The band of the W-O stretch of O bonded to Hf and three W (the 2nd highest in wavenumber of 3 such; one mode per cell) at the reacting site after the step HfCl4 → HfCl3* + Cl* on W(110)-(2×1)-O surface, 0.5 ML O in threefold hollows (cell area 1.1 nm²) was studied in r2SCAN+rVV10 (remark: not checked against measurements; the product may have lower forms), where its integrated IR absorption intensity per cell, polarised along the surface normal equals 1.3 km/mol. a C dangling bond (backed by three Si) with added OH near the interface of Al2O3 on 4H-SiC(0001) (at a depth of 1.1 Å in 4H-SiC, measured from interface 2 between its C face (000-1) and Al2O3) was studied in DFT-HSE06 (remark: one site in one model; the passivant also bonds to other atoms; the passivant doesn't stay bonded at the defect; the defect moves or rebonds away from this site; its depth differs with its charge; this method missed its lab check), where its C-13 Fermi-contact coupling constant of the atom with the highest spin density, charge state +1 equals 10.1 MHz. a regular As-As bond with added NH near the interface of Al2O3 on As-terminated GaAs(001) (depth 1.0 Å in the GaAs, upper As-terminated (001) face against Al2O3, interface 1) was studied in TASK (remark: one site in one model; one charge is only metastable; a lower structure may be missing; the passivant doesn't stay bonded at the defect; the defect moves or rebonds away from this site; the same calculation in HSE06 missed its lab check), where its ε(+1/0) − E_VBM, GaAs equals -1.16 eV. Be on B's site next to C on N's site in h-BN (space group P63/mmc) (at the measured lattice, charge +1, spin 1/2, about Cs symmetry, nucleus: B with 3 N at 1.44 to 1.46 Å, 1.46 Å from the atom with the most spin, mean of 2 alike, the higher in isotropic coupling's size of 2 such) was studied in DD-PBE0 on HSE06 geometries, where its isotropic hyperfine parameter a for ¹¹B equals -12.9 MHz, its dipolar hyperfine coupling T of ¹¹B (A∥ = a_iso + 2T) equals 3.42 MHz, its ¹¹B quadrupolar coupling constant C_Q equals 3.81 MHz and its N↑ − N↓ in the atom's Voronoi cell equals 0.002 electrons. An O atom (bonded to 2 In, 1 Ga and 1 Zn; 3.88 Å from the defect) at interstitial H (charge -1; as H on metal; nearest metals Zn at 1.7 Å, Zn at 1.8 Å, Ga at 3.1 Å, Zn at 3.1 Å and Ga at 3.2 Å) in amorphous In-Ga-Zn oxide (In:Ga:Zn = 3:2:1) was studied in HSE06 on r2SCAN geometries (remark: such values missed their lab check; a learned potential made the glass; usually not the lowest form at this charge), where its ¹⁷O quadrupolar coupling constant C_Q equals -2.82 MHz. Sc on Si's site next to interstitial C in 4H-SiC (space group P63mc) (in its lowest form at each charge) was studied in DD-r2SCAN (remark: not checked against measurements), where its trap level E_t − E_v (0/+1) equals 1.68 eV, its ∂(ε(+1/0) − E_VBM)/∂P equals 1 meV/GPa and its linear pressure coefficient of E_CBM − ε(+1/0) equals 2 meV/GPa. A surface Si atom (bonded to N and 2 Si, and to C of the adsorbate; 1.5 Å below the adsorbate-free surface's top heavy atom) beside reacted C2H4 (inserted into a surface Si-Si bond) on Si(100)-2×1 surface saturated with H–Si–Si–NH2 dimers, all oriented the same way within a row (at a coverage of 0.85/nm²) was studied in HSE06 ΔSCF on r2SCAN+rVV10 geometries (remark: other products may be lower), where its BE(Si 2p3/2) relative to E_vac of the surface prior to adsorption (single-line experimental calibration) equals 104.17 eV and its Si 2p3/2 core-level shift with respect to the substrate line equals 0.82 eV. Within G0W0@ωB97X-D3(BJ)//ωB97X-D3(BJ), gaseous GaCl2(NH2) (name: amidodichlorogallium) is found to have an electron binding energy of occupied level 1, numbered downward from the highest with degenerate levels taken together of 10.6 eV. Within DFT-r2SCAN, an In atom (bonded to 5 O at 2.08 to 2.40 Å) in amorphous In-Ga mixed oxide with a molar In-to-Ga ratio of 2:1 (no defects, quench #6) (remark: such values missed their lab check, which had only other elements; a learned potential made the glass) is found to have a nuclear quadrupole interaction constant C_Q(¹¹⁵In) of -103 MHz and an asymmetry parameter η of the electric field gradient tensor of 0.73. The reaction O-Y(C5H5)2* + O3 → O-Y(C5H5)(C5H5O3)* (oxidant's insertion; following O-H* + YCp3 → O-Y(C5H5)2* + CpH; the grafted Y is bonded to one O and one OH of the surface) on OH-terminated α-cristobalite SiO2(101), 4.9 single SiOH/nm² (1.63 nm² surface cell) was studied in HSE06-D3(BJ)//r2SCAN+rVV10 (remark: not checked against measurements; its electronic state is in doubt), where its E_ads before reaction (negative = bound) equals -0.29 eV. Within HSE06 ΔSCF on r2SCAN+rVV10 geometries, an O atom (bonded to Ru; one of 2 alike) of intact adsorbed RuO4 on bare, unpassivated (101) surface of the anatase polymorph of TiO2 (at a coverage of 0.86/nm²) (remark: not checked against measurements; less sure, as electrons probably drifted into a level that the hole pulls down) is found to have an O 1s core-level shift (CLS) from the line of O bound to Ru in gas-phase RuO4 of -1.16 eV. An O atom (bonded to 2 O) of intact adsorbed O3 on adsorbate-free Cu (100) facet (at a coverage of 0.99/nm²) was studied in RPBE ΔSCF on r2SCAN+rVV10 geometries (remark: not checked against measurements; at best metastable, as a reacted form is lower), where its core-level O 1s binding-energy shift (relative to O bonded to 2 O in gaseous O3, after adding the adsorbate-free surface's work function) equals -10.41 eV. Bismuth at the gallium position in monoclinic Ga2O3 (neutral defect on the octahedrally coordinated Ga site) was studied in DFT-HSE06, where its on-site force constant of Bi along the softest direction equals 14.5 eV/Å², its intermediate principal value of the onsite force-constant tensor Φ_ii of the bismuth atom equals 19.0 eV/Å² and its on-site IFC of Bi (stiffest axis) equals 22.0 eV/Å². a vacancy on the Si site near the interface of SiO2 on the polar faces of 4H-polytype SiC, model 3 (SiO2/4H-SiC(0001) (Si-face), interface 1, depth 0.6 Å in the 4H-SiC, coordinated by 3 C + 1 O) was studied in DFT-HSE06 (remark: one site in one model; the defect moves or rebonds away from this site; its rebonding leaves an atom further out short of a bond; a broken-symmetry spin state; this method missed its lab check), where its C-13 Fermi-contact coupling constant of the atom with the highest spin density, charge state +1 equals 401.1 MHz. Within DFT-r2SCAN, carbon at the aluminum position in alpha-Al2O3 (net charge -1 e) is found to have a d(C–O) to the closest O atom of 1.26 angstrom, a bond-stretching force constant k between C and its nearest O neighbor of 39.0 eV/Å², a d(C–O) for the 2nd closest O atom of 2.00 angstrom, a radial C–O force constant k_r (2nd closest neighbouring O atom) of -0.3 eV/Å², a distance between C and its 3rd closest O neighbor of 2.19 angstrom and a k_stretch(C–O) for the 3rd nearest O of 0.5 eV/Å². The reaction Ca-O + H2 → Ca-H + H-O of one molecule with one Ca-O bond in amorphous CaMgSi2O6 (mean over 3 typical bonds) was studied in r2SCAN+rVV10 (remark: barely checked against measurements; a learned potential made the glass; probably about 0.2 eV too low, to judge by coupled cluster on molecules; the search is unsure in glasses with a metal; many such bonds gave no path; at some sites the attacked bond doesn't fully break; at some sites it includes a lasting rearrangement of the glass), where its saddle-point energy (isolated molecule + pristine glass taken as zero) equals 2.43 eV.